Computed values

formula; space group; case; functional; remark; result
first-order saddle point on the gas-phase protolysis pathway from Nb(CH₃O)Cl₄ + CH₃OH to Nb(CH₃O)₂Cl₃ + HCl; -; on the singlet surface; ωB97X-D3(BJ); -; "r(Nb–Cl) for the bond being broken 2.79 Å; MBO of the breaking Nb–Cl bond 0.45; r(H–O) for the bond being broken 1.43 Å; MBO of the breaking H–O bond 0.20; interatomic distance R(Nb-O) of the incipient bond 1.98 Å; Nb–O Mayer bond order (forming bond) 0.75"
Ru(acac)3 adsorbed on Ru(0001) precovered with 5.7 CO per nm²; -; 1.59 nm² cell, acac: acetylacetonate; rev-vdW-DF2; -; length of the C–H bond in the adsorbed state 1.15 Å
bare Co(0001) surface; -; Co atom (bonded to 2 C, and to 4 Co of the surface) of intact adsorbed CoCp2, coverage 1.19 × 10¹⁴ cm⁻²; RPBE ΔSCF on r2SCAN+rVV10 geometries; "its lab check passed, but had no case like this; partly dissociated, with a bond stretched by over 18%; its calibration, in a metal, may not carry over; at best metastable, as a reacted form is lower; about the mean of a spin-split line; less sure for a transition metal in a compound"; binding energy of the Co 2p3/2 photoemission line (zero at the Fermi level, calibrated using one measured line) 777.66 eV
moly disilicide (MoSi₂); No. 139; antimony diffusion via vacancies, substitutional on the Si site, paired with V_Si; r²SCAN; "not checked against measurements; activation energies built on it missed their lab check"; "migration barrier within the (001) plane 0.99 eV; Em (3D), upper bound 1.96 eV; highest saddle-point energy for solute jumps, relative to the most stable solute–vacancy pair 0.87 eV"
the reaction N2H4* → 2 NH2* on Rh(211) precovered with 1.7 (EtCp) per nm²; -; 1.78 nm² cell; optB88-vdW//rev-vdW-DF2; "the same calculation in rev-vdW-DF2 missed its lab check on clean surfaces' barriers; the clean surface's cell may differ in width"; ΔETS relative to the clean surface (gas-phase reference for both) 0.23 eV
monoclinic zirconium(IV) oxide; No. 14; Y_{Zr}-Ge_{Zr} complex, charge 0, spin 1/2, about C1 symmetry, nucleus: Zr with 7 O at 2.02 to 2.36 Å, 2.12 Å from the atom with the most spin; HSE06; "a lower, rearranged state exists; the isotropic part lacks core polarization"; ⁹¹Zr dipolar hyperfine term T (A∥ = a_iso + 2T) -0.90 MHz
the reaction Cu(acac)2* → Cu(CH3C(O)CHC(CH2)O)(acac)* + H* on Al/Cu-terminated η2-CuAl(001) (axes b < c < a); -; acac: acetylacetonate; harmonic transition-state theory on r2SCAN+rVV10//rev-vdW-DF2; "the same calculation in rev-vdW-DF2 missed its lab check on barriers; it probably has a faster way to split"; "decadic logarithm of the forward rate coefficient in s⁻¹ at 200 °C 3.5; decadic logarithm of the forward rate coefficient in s⁻¹ at 300 °C 4.8; decadic logarithm of the forward rate coefficient in s⁻¹ at 400 °C 5.8; log10 of the reverse rate constant in s⁻¹ at 300 °C, per site at unit coverages -0.7; log10 of the fraction of gas-phase collisions with the surface that lead to reaction at 300 °C 0.0"
the gas-phase abstraction MoF6 + GeH3 → MoF5 + GeH3F; -; -; PBE0-D3(BJ)//ωB97X-D3(BJ); the same calculation in ωB97M-V missed its lab check on transition metals' reaction enthalpies; ΔHr(T = 298 K) -162.0 kJ/mol
diffusion of silicon along the Σ3 (111)[11̄0] symmetrical tilt grain boundary in body-centered cubic tungsten; -; -; RPBE; the same calculation in r2SCAN missed its lab check; "energy penalty for substitutional occupancy by Si relative to its most stable state there 0.24 eV; energy difference between the Si interstitial or interstitialcy and the most stable state of Si there 0.00 eV"
In-Ga-Zn oxide (amorphous, 2:3:1 metal atomic ratio); -; "O atom (neighbours Zn at 1.96 Å (which has 4 O), In at 2.06 Å (5 O), In at 2.10 Å (5 O); 2.63 Å from the defect) at an O vacancy (charge 0; the missing O was bonded to 2 Ga and 1 Zn; nearest metals Ga at 1.5 Å, Zn at 1.8 Å, In at 2.5 Å, Ga at 3.0 Å and Zn at 3.2 Å)"; LAK ΔSCF on r2SCAN geometries; "not checked against measurements; a learned potential made the glass"; O 1s core-level shift (CLS) from the mean O binding energy in the pristine film -1.05 eV
bare AlN(10-10); -; Si atom (bonded to 3 H and N, and to N of the surface) of intact adsorbed SiH3(NMe2), coverage 1.08 per nm²; HSE06 ΔSCF on r2SCAN+rVV10 geometries; "its lab check passed, but had no case like this; at best metastable, as a reacted form is lower"; EB(Si 2p3/2) (adsorbate-free surface E_vac = 0, calibrated to one experimental line) 106.21 eV
wurtzite AlN(0001) film sandwiched between two Pt(111) electrodes under short-circuit boundary conditions; -; 8 cation planes thick, fcc Pt strained to fit the film, abrupt single-domain model, with 1/3 N added for each outermost cation at its top interface, at the bottom electrode; PBEsol on r2SCAN+rVV10 geometries; "the same calculation in r2SCAN+rVV10 missed its lab check; an electrode reconstructed; includes any change in the interface's bonding"; electron barrier change ΔΦn upon polarization switching (away from the electrode minus toward it) -0.02 eV
perovskite BaZrO3 with 1 Bi for Ba and 1 K for Ba in 8 formula units; -; lowest arrangement found, stress-free, space group Pm, pseudocubic axes a ≤ b ≤ c; LDA; "the same calculation in r2SCAN+rVV10 missed its lab check; the cell is polar, so this may be a frozen ferroelectric's response"; "soft-mode frequency ωs in the a direction 129 cm^-1; frequency of the soft mode polarized along b 128 cm^-1; ω_soft (E ∥ c) 134 cm^-1; ratio of the soft-mode dielectric strength to the ionic permittivity along a 0.13; relative contribution of the soft mode to the lattice dielectric constant along b 0.12; fractional soft-mode contribution to ε_ion along c 0.10"
H₃O⁺-mediated hydrolytic rupture of the Ti–N bond of the oxidized titanium nitride surface model TiF₃-NHTi(OH)₃ in aqueous acid; -; extra explicit H2O: 3, etchant: 1 mol/L, reaction type: hydrolysis; PBE0-D3(BJ)/SMD//B3LYP-D4; "this method missed its lab check; includes the metal's uptake of water; the metal may hold too few waters; forms with a further bridge, which can be much lower, were left out"; "reactant-complex free energy at 25 °C, referenced to the free reactants -61.4 kJ/mol; relative free energy of the transition state with respect to the separated reactants, Ti-N scission and H transfer at 25 °C -24.1 kJ/mol; relative free energy of the product complex (PC) at 25 °C, with the sum of the isolated reactants set to zero -124.9 kJ/mol"
unpassivated (101̄0) face of wurtzite ZnO; -; ordered monolayer of the phosphonic acid C2H7O3P (R-PO(OH)2 → RPO3H* + H*, R = ethyl, H* on a surface anion), Γ = 2.39 molecules nm⁻², 2/cell; rev-vdW-DF2; protons moved, so the layer isn't quite the equation's product; "avg. no. of bonds to substrate 2 per molecule; average O–Zn bond length (molecule–surface) 1.94 Å"
Pt in place of one Si atom 2.6 Å below the Si/Ti-terminated Ti5Si3(0001) surface; -; -; rev-vdW-DF2; this method missed its lab check on pure metals; "E_f(Pt_Si) with respect to solid Pt and Si 0.17 eV; segregation energy relative to the equivalent site 5.1 Å below the surface (negative if this site is favored) -0.29 eV"